First-principles data

[DFT-PBE] TaV (space group No. 221): density of states within about 0.4 eV of the Fermi level = 1.522 states/eV per atom
[DFT-PBEsol] chalcopyrite CdGeP2 (space group I-42d) (remark: doubtful): static dielectric constant = 15; vs lab value: static permittivity 12.02 (chalcopyrite)